Calculated properties

orthorhombic Zn₂EuSiGe (Cmcm) was studied in mBEEF (remark: doubtful: it includes the strain energy of another functional's geometry), where its mixing energy relative to EuZn₂Si₂ and EuZn₂Ge₂ in the I4/mmm structure equals 9.146 meV/atom.